Task: estimate the SevenNet-0 (machine-learned potential) result for AsCuLi<sub>2</sub> (Fm-3m).
Answer: formation energy per atom -0.35 eV per atom

Task: estimate the LDA result for AgSn<sub>4</sub> (P-6m2).
Answer: formation energy per atom 0.13 eV per atom

Task: estimate the PET-OMat-S (machine-learned potential) result for S<sub>2</sub>Se<sub>2</sub>SnW (P-6m2) (remark: doubtful: it includes the strain energy of another functional's geometry).
Answer: formation energy per atom -0.25 eV per atom

Q: What does SCAN give for CMo<sub>4</sub>P<sub>2</sub> (P-62m) (remark: doubtful: it includes the strain energy of another functional's geometry)?
A: The formation energy per atom is -0.33 eV per atom.